Q: What does r²SCAN+rVV10 give for SrS₂(001)/monoclinic Ga₂O₃(100)?
A: The work of separation W_sep is 0.439 J/m^2, the shortest distance across the interface is 2.73 Å and the interfacial dipole shift is -0.713 eV.

Task: estimate the r²SCAN+rVV10 result for ZnSe(110)/CuAlS₂(101).
Answer: work of separation W_sep 0.665 J/m^2, shortest distance across the interface 2.37 Å and interfacial dipole shift -0.601 eV

Q: What does r²SCAN+rVV10 give for Rh(100)/ZrGe₂(010)?
A: The work of separation W_sep is 5.39 J/m^2, the shortest distance across the interface is 2.46 Å and the work function difference (Rh minus ZrGe₂) is 0.845 eV.

Q: What does r²SCAN+rVV10 give for Fm-3m NbN(100) on P63mc AlN(10-10) (remark: this method failed a lab check: work of separation)?
A: The work of separation W_sep is 1.75 J/m^2.

Task: estimate the r²SCAN+rVV10 result for Pnma Mg2SiO4(101) on Pmc21 AlInN2(100) [wurtzite (11-20)].
Answer: work of separation W_sep 1.84 J/m^2, shortest distance across the interface 1.82 Å and interfacial dipole shift -2.16 eV

Task: estimate the r²SCAN+rVV10 result for Pnnm CaCl2(100) on F-43m GaAs(110), fit 2.
Answer: work of separation W_sep 0.403 J/m^2, shortest distance across the interface 2.32 Å and interfacial dipole shift 0.455 eV

Task: estimate the r²SCAN+rVV10 result for PdS₂(001)/NaScO₂(0001).
Answer: work of separation W_sep 0.363 J/m^2, shortest distance across the interface 2.80 Å and interfacial dipole shift 2.26 eV

Q: What does r²SCAN+rVV10 give for P3121 Te(10-10) on Pnma YF3(010)?
A: The work of separation W_sep is 0.216 J/m^2, the shortest distance across the interface is 3.04 Å and the interfacial dipole shift is -0.0915 eV.

Q: What does r²SCAN+rVV10 give for SrTe(100)/Mg₂Sn(110)?
A: The work of separation W_sep is 0.688 J/m^2, the shortest distance across the interface is 3.10 Å and the interfacial dipole shift is -1.35 eV.

Q: What does r²SCAN+rVV10 give for cubic TaN(100)/δ-NbN(100), fit 2?
A: The work of separation W_sep is 1.90 J/m^2, the shortest distance across the interface is 2.11 Å and the work function difference (TaN minus NbN) is 0.179 eV.

Task: estimate the r²SCAN+rVV10 result for P42/mnm SnO2(110) on Cmc21 Sr2Nb2O7(010), fit 2.
Answer: work of separation W_sep 0.483 J/m^2, shortest distance across the interface 2.56 Å and interfacial dipole shift -0.0674 eV

Task: estimate the r²SCAN+rVV10 result for MgF₂(110)/Ta₂O₅(100).
Answer: work of separation W_sep 0.914 J/m^2, shortest distance across the interface 2.06 Å and interfacial dipole shift 0.238 eV

Q: What does r²SCAN+rVV10 give for P63/mmc Ti(0001) on R-3m Sb2Te3(0001) (remark: this method failed a lab check: work of separation)?
A: The work of separation W_sep is 2.27 J/m^2.

Q: What does r²SCAN+rVV10 give for ZnIn₂Se₄(100)/K₂MgH₄(001)?
A: The work of separation W_sep is 0.205 J/m^2, the shortest distance across the interface is 3.14 Å and the interfacial dipole shift is 0.896 eV.

Task: estimate the r²SCAN+rVV10 result for Pnma LaLuO3(001) on Pmc21 ScAlN2(010) [wurtzite (10-10)].
Answer: work of separation W_sep 1.99 J/m^2, shortest distance across the interface 2.08 Å and interfacial dipole shift -0.158 eV

Task: estimate the r²SCAN+rVV10 result for SrS(100)/cubic GeTe(100).
Answer: work of separation W_sep 0.589 J/m^2, shortest distance across the interface 3.08 Å and interfacial dipole shift -1.32 eV

Task: estimate the r²SCAN+rVV10 result for Pnma Cr3C(011) on P4/nmm BiOF(001) (remark: this method failed a lab check: work of separation).
Answer: work of separation W_sep 1.62 J/m^2

Task: estimate the r²SCAN+rVV10 result for CaPtO₃(011)/MgSe₂(100).
Answer: work of separation W_sep 1.25 J/m^2, shortest distance across the interface 1.92 Å and interfacial dipole shift 0.269 eV

Task: estimate the r²SCAN+rVV10 result for cubic CdS(110)/Ba₃P₄(110).
Answer: work of separation W_sep 0.672 J/m^2, shortest distance across the interface 2.50 Å and interfacial dipole shift 1.38 eV

Q: What does r²SCAN+rVV10 give for Hf(101̄1)/Pd₃S(110), fit 4?
A: The work of separation W_sep is 4.84 J/m^2, the shortest distance across the interface is 2.45 Å and the work function difference (Hf minus Pd₃S) is -0.891 eV.

Q: What does r²SCAN+rVV10 give for BaO(100)/YN(100)?
A: The work of separation W_sep is 0.534 J/m^2, the shortest distance across the interface is 2.28 Å and the interfacial dipole shift is -1.25 eV.

Task: estimate the r²SCAN+rVV10 result for Bi(0001)/HgF₂(111) (remark: this method failed a lab check: work of separation).
Answer: work of separation W_sep 0.801 J/m^2

Q: What does r²SCAN+rVV10 give for Fm-3m Pt(110) on P-3m1 Mg3Sb2(10-11) (remark: this method failed a lab check: work of separation)?
A: The work of separation W_sep is 3.12 J/m^2.

Task: estimate the r²SCAN+rVV10 result for FeRh(110)/SiC(110) (F4̄3m) (remark: this method failed a lab check: work of separation).
Answer: work of separation W_sep 4.01 J/m^2

Task: estimate the r²SCAN+rVV10 result for La₂O₂S(0001)/trigonal Pr₂O₃(0001).
Answer: work of separation W_sep 1.97 J/m^2, shortest distance across the interface 2.44 Å and interfacial dipole shift 0.00435 eV

Q: What does r²SCAN+rVV10 give for hexagonal Co(0001)/CdCl₂(0001), fit 2 (remark: this method failed a lab check: work of separation)?
A: The work of separation W_sep is 0.333 J/m^2.

Q: What does r²SCAN+rVV10 give for hexagonal Co(0001)/CdF₂(111), fit 2 (remark: this method failed a lab check: work of separation)?
A: The work of separation W_sep is 0.966 J/m^2.

Task: estimate the r²SCAN+rVV10 result for SiS₂(110)/ZrS₃(001).
Answer: work of separation W_sep 0.171 J/m^2, shortest distance across the interface 3.37 Å and interfacial dipole shift 0.0179 eV

Q: What does r²SCAN+rVV10 give for ScPO₄(100)/MgTe₂O₅(110)?
A: The work of separation W_sep is 0.958 J/m^2, the shortest distance across the interface is 2.10 Å and the interfacial dipole shift is 0.567 eV.

Task: estimate the r²SCAN+rVV10 result for P42/mnm ZnF2(100) on Fd-3m Ge(110).
Answer: work of separation W_sep 1.16 J/m^2, shortest distance across the interface 1.87 Å and interfacial dipole shift 0.465 eV

Task: estimate the r²SCAN+rVV10 result for Y₂C(0001)/PtSe₂(0001).
Answer: work of separation W_sep 2.88 J/m^2, shortest distance across the interface 2.92 Å and work function difference (Y₂C minus PtSe₂) -1.07 eV

Q: What does r²SCAN+rVV10 give for Fm-3m Ag(111) on R-3 CaSnF6(01-12) (remark: this method failed a lab check: work of separation)?
A: The work of separation W_sep is 0.364 J/m^2.